Compound & Space group & Case & Theory & Remark & Result \\
\hline
α-MgPd3 & I4/mmm & r2SCAN structure & LAK + Boltzmann transport with a constant mean free path & the same calculation in r2SCAN missed its lab check; the mean Hall coefficient's sign depends on the scattering that is assumed & 295 K ordinary Hall coeff. (low field, B along a, − for electrons, + for holes) 0.928 ×10⁻¹⁰ m³/C; ordinary weak-field Hall coefficient at 295 K with the field along the c axis (negative for electron-like carriers) -0.383 ×10⁻¹⁰ m³/C; ordinary Hall effect (OHE) coefficient averaged over orientations at 295 K (weak field, negative for electrons) 0.491 ×10⁻¹⁰ m³/C \\
FeB-type TiSi & Pnma & r2SCAN structure, axes b < c < a & HSE06 + Boltzmann transport with a constant relaxation time & the same calculation in r2SCAN missed its lab check on Hall coefficients for a constant mean free path; a component's sign depends on the scattering that is assumed & 295 K ordinary Hall coeff. (low field, B along a, − for electrons, + for holes) -13.8 ×10⁻¹⁰ m³/C; low-field Hall coefficient R0 for H ∥ b at T = 295 K -33.1 ×10⁻¹⁰ m³/C; ordinary weak-field Hall coefficient at 295 K with the field along the c axis (negative for electron-like carriers) -5.66 ×10⁻¹⁰ m³/C; ordinary Hall effect (OHE) coefficient averaged over orientations at 295 K (weak field, negative for electrons) -17.5 ×10⁻¹⁰ m³/C \\
CrB-type YGe & - & r²SCAN geometry, c < a < b setting & r2SCAN + Boltzmann transport with a constant relaxation time & this method missed its lab check on Hall coefficients for a constant mean free path; a component's sign depends on the scattering that is assumed; so anisotropic that a polycrystal's value can lie far from the mean & 295 K ordinary Hall coeff. (low field, B along a, − for electrons, + for holes) -0.012 ×10⁻¹⁰ m³/C; low-field Hall coefficient R0 for H ∥ b at T = 295 K 6.23 ×10⁻¹⁰ m³/C; ordinary weak-field Hall coefficient at 295 K with the field along the c axis (negative for electron-like carriers) 8.50 ×10⁻¹⁰ m³/C; ordinary Hall effect (OHE) coefficient averaged over orientations at 295 K (weak field, negative for electrons) 4.91 ×10⁻¹⁰ m³/C \\
Zr5Sb3S & P6_3/mcm & r2SCAN-optimized geometry & LAK + Boltzmann transport with a constant relaxation time & the same calculation in r2SCAN missed its lab check on Hall coefficients for a constant mean free path; a component's sign depends on the scattering that is assumed; so anisotropic that a polycrystal's value can lie far from the mean & 295 K ordinary Hall coeff. (low field, B along a, − for electrons, + for holes) -1.44 ×10⁻¹⁰ m³/C; ordinary weak-field Hall coefficient at 295 K with the field along the c axis (negative for electron-like carriers) 6.83 ×10⁻¹⁰ m³/C; ordinary Hall effect (OHE) coefficient averaged over orientations at 295 K (weak field, negative for electrons) 1.32 ×10⁻¹⁰ m³/C \\
Os3Sn7 & Im-3m & r2SCAN-optimized geometry & HSE06 + Boltzmann transport with a constant relaxation time & the same calculation in r2SCAN missed its lab check on Hall coefficients for a constant mean free path & initial slope dρ_H/dB of the ordinary Hall resistivity at 295 K (negative if electron-like) 8.02 ×10⁻¹⁰ m³/C \\
Li3Tl & Fm-3m & r2SCAN-optimized geometry & LAK + Boltzmann transport with a constant relaxation time & the same calculation in r2SCAN missed its lab check on Hall coefficients for a constant mean free path & initial slope dρ_H/dB of the ordinary Hall resistivity at 295 K (negative if electron-like) 1.14 ×10⁻¹⁰ m³/C \\
Ta2NiS5 & Cmcm & structure optimized with r2SCAN, axes chosen so that c > b > a & r2SCAN + Boltzmann transport with a constant mean free path & this method missed its lab check; without dispersion, so weakly bound layers or chains may lie too far apart; its Fermi surface is small, so slight doping could change this greatly; it has a gap, or nearly one, in some functional, so may be no metal; the mean Hall coefficient's sign depends on the scattering that is assumed; the bands' parts of the mean Hall coefficient nearly cancel, so unequal scattering could change even its sign; so anisotropic that a polycrystal's value can lie far from the mean; numerically unsure, as it hardly conducts in one direction & 295 K ordinary Hall coeff. (low field, B along a, − for electrons, + for holes) 83.2 ×10⁻¹⁰ m³/C; low-field Hall coefficient R0 for H ∥ b at T = 295 K 536 ×10⁻¹⁰ m³/C; ordinary weak-field Hall coefficient at 295 K with the field along the c axis (negative for electron-like carriers) -800 ×10⁻¹⁰ m³/C; ordinary Hall effect (OHE) coefficient averaged over orientations at 295 K (weak field, negative for electrons) -60.4 ×10⁻¹⁰ m³/C \\
BaBi3 & Pm-3m & r2SCAN-optimized geometry & r2SCAN + SOC + Boltzmann transport with a constant relaxation time & the same calculation in r2SCAN missed its lab check on Hall coefficients for a constant mean free path; without dispersion, so weakly bound layers or chains may lie too far apart; the lattice has imaginary phonons at 295 K in one or more functionals & initial slope dρ_H/dB of the ordinary Hall resistivity at 295 K (negative if electron-like) 4.57 ×10⁻¹⁰ m³/C \\
Mo2RuB2 & Pnnm & r²SCAN geometry, c < a < b setting & HSE06 + Boltzmann transport with a constant relaxation time & the same calculation in r2SCAN missed its lab check on Hall coefficients for a constant mean free path; the mean Hall coefficient's sign depends on the scattering that is assumed; so anisotropic that a polycrystal's value can lie far from the mean & 295 K ordinary Hall coeff. (low field, B along a, − for electrons, + for holes) -2.33 ×10⁻¹⁰ m³/C; low-field Hall coefficient R0 for H ∥ b at T = 295 K -0.958 ×10⁻¹⁰ m³/C; ordinary weak-field Hall coefficient at 295 K with the field along the c axis (negative for electron-like carriers) -0.201 ×10⁻¹⁰ m³/C; ordinary Hall effect (OHE) coefficient averaged over orientations at 295 K (weak field, negative for electrons) -1.16 ×10⁻¹⁰ m³/C \\
HfRhSi & Pnma & r²SCAN meta-GGA geometry, axes labelled c, a, b from longest to shortest & r2SCAN + Boltzmann transport with a constant mean free path & this method missed its lab check; a component's sign depends on the scattering that is assumed; the bands' parts of the mean Hall coefficient nearly cancel, so unequal scattering could change even its sign & 295 K ordinary Hall coeff. (low field, B along a, − for electrons, + for holes) -0.924 ×10⁻¹⁰ m³/C; low-field Hall coefficient R0 for H ∥ b at T = 295 K 2.12 ×10⁻¹⁰ m³/C; ordinary weak-field Hall coefficient at 295 K with the field along the c axis (negative for electron-like carriers) 0.979 ×10⁻¹⁰ m³/C; ordinary Hall effect (OHE) coefficient averaged over orientations at 295 K (weak field, negative for electrons) 0.724 ×10⁻¹⁰ m³/C \\
Pd7Ga3 & C2/m & crystal structure from r²SCAN, cell edges b, c, a in order of increasing length & LAK + Boltzmann transport with a constant mean free path & the same calculation in r2SCAN missed its lab check; so anisotropic that a polycrystal's value can lie far from the mean & ordinary Hall effect (OHE) coefficient averaged over orientations at 295 K (weak field, negative for electrons) 0.407 ×10⁻¹⁰ m³/C \\
Ba3Ir4Ge16 & I4/mmm & r2SCAN structure & r2SCAN + SOC + Boltzmann transport with a constant relaxation time & the same calculation in r2SCAN missed its lab check on Hall coefficients for a constant mean free path; a component's sign depends on the scattering that is assumed & 295 K ordinary Hall coeff. (low field, B along a, − for electrons, + for holes) 17.9 ×10⁻¹⁰ m³/C; ordinary weak-field Hall coefficient at 295 K with the field along the c axis (negative for electron-like carriers) 3.73 ×10⁻¹⁰ m³/C; ordinary Hall effect (OHE) coefficient averaged over orientations at 295 K (weak field, negative for electrons) 13.2 ×10⁻¹⁰ m³/C \\
TiAl3-type TaGa3 & - & r2SCAN-optimized geometry & LAK + Boltzmann transport with a constant relaxation time & the same calculation in r2SCAN missed its lab check on Hall coefficients for a constant mean free path; the mean Hall coefficient's sign depends on the scattering that is assumed & 295 K ordinary Hall coeff. (low field, B along a, − for electrons, + for holes) -21.1 ×10⁻¹⁰ m³/C; ordinary weak-field Hall coefficient at 295 K with the field along the c axis (negative for electron-like carriers) 51.2 ×10⁻¹⁰ m³/C; ordinary Hall effect (OHE) coefficient averaged over orientations at 295 K (weak field, negative for electrons) 2.98 ×10⁻¹⁰ m³/C \\
ZrOsGe & P-62m & r2SCAN-optimized geometry & LAK + Boltzmann transport with a constant relaxation time & the same calculation in r2SCAN missed its lab check on Hall coefficients for a constant mean free path; a component's sign depends on the scattering that is assumed; so anisotropic that a polycrystal's value can lie far from the mean & 295 K ordinary Hall coeff. (low field, B along a, − for electrons, + for holes) 0.450 ×10⁻¹⁰ m³/C; ordinary weak-field Hall coefficient at 295 K with the field along the c axis (negative for electron-like carriers) -15.7 ×10⁻¹⁰ m³/C; ordinary Hall effect (OHE) coefficient averaged over orientations at 295 K (weak field, negative for electrons) -4.95 ×10⁻¹⁰ m³/C \\
C15 CaPt2 & - & r2SCAN-optimized geometry & r2SCAN + SOC + Boltzmann transport with a constant relaxation time & the same calculation in r2SCAN missed its lab check on Hall coefficients for a constant mean free path; the mean Hall coefficient's sign depends on the scattering that is assumed & initial slope dρ_H/dB of the ordinary Hall resistivity at 295 K (negative if electron-like) 2.45 ×10⁻¹⁰ m³/C \\
NaTl & Fd-3m & r2SCAN-optimized geometry & PBEsol + Boltzmann transport with a constant mean free path & the same calculation in r2SCAN missed its lab check; the lattice has imaginary phonons at 295 K in one or more functionals & initial slope dρ_H/dB of the ordinary Hall resistivity at 295 K (negative if electron-like) -6.74 ×10⁻¹⁰ m³/C \\